Computed values

MACE-MPA-0 (machine-learned potential) run on Al₂GeO₅ (space group Cmcm) finished: E_form = -2.64 eV per atom